Task: estimate the rMS-RPBEl result for cubic MgO$_{2}$.
Answer: mean atomic volume 10 Å³ per atom

Task: estimate the MS1 result for LiZrRhGe (F-43m) (remark: doubtful).
Answer: electron effective mass 4.72 m_0

Q: What does rVV10 give for In$_{2}$Ga$_{2}$S$_{3}$Te (Cm)?
A: The E$_{form}$ is -0.6 eV per atom.

Q: What does MACE-MPA-0 (machine-learned potential) give for MgAl (P4/mmm) (remark: without LO-TO splitting)?
A: The highest phonon wavenumber at q = 0 (without LO–TO splitting) is 258 cm⁻¹.

Q: What does PBEsol give for alpha-GeTe (R3m) (biaxial ε$_{∥}$ = +1%, (0001) plane)?
A: The lowest zone-center optical phonon frequency (negative if imaginary) is 61.92 cm⁻¹ and the c-axis lattice thermal conductivity at 300 K is 3.132 W m⁻¹ K⁻¹.
As measured, unstrained GeTe (R3m) has a thermal conductivity of 3 W/(m K) (300 K, lattice part).

Task: estimate the BLYP result for MnNi$_{2}$Ga (P4/mmm) (in the MnIr$_{2}$Ga lattice).
Answer: computed band gap 0.0 eV
As measured, unstrained MnNi2Ga (phase not stated) has a band gap of 0 eV (metallic, no gap).

Q: What does LDA give for SBr (Aea2) (external pressure of 2 GPa) (remark: doubtful: it relaxed to a cell whose proportions differ from the given one's by over 8%)?
A: The lowest zone-center optical phonon frequency (negative if imaginary) is 41.86 cm⁻¹.

Q: What does WC give for Ag7Cu (Fmmm)?
A: The E$_{form}$ is 0.0 eV per atom.

Task: estimate the SevenNet-l3i5+D3(BJ) (machine-learned potential) result for AcCuSeO6 (P312) (on the lattice of AcCuTeO6) (remark: without LO-TO splitting).
Answer: highest phonon wavenumber at q = 0 (without LO–TO splitting) 605 cm⁻¹

Q: What does SevenNet-0 (machine-learned potential) give for ScHfP$_{2}$ (P4/mmm)?
A: The lowest zone-center optical phonon frequency (negative if imaginary) is 90.98 cm⁻¹.

Task: estimate the HSE06 result for SrCaZn$_{2}$Sn$_{2}$ (P3m1) (remark: doubtful: it relaxed to a cell whose proportions differ from the given one's by over 8%).
Answer: D(E) averaged from about 0.2 eV below to about 0.2 eV above E$_{F}$ 0.092 states/eV per atom

Task: estimate the AM05 result for W2CoPt (Pmm2).
Answer: mean atomic volume 14 Å³ per atom